Calculated properties

With r2SCAN, we obtain for orthorhombic La2Au4Zn2AlGa [C222] a density of 10.23 g/cm³, a mean distance to the nearest neighbour of 2.728 Å, a lattice constant c of 6.115 Å, a mean distance from Al to its 4 nearest neighbours of 2.561 Å and a mean distance from Ga to its 4 nearest neighbours of 2.615 Å.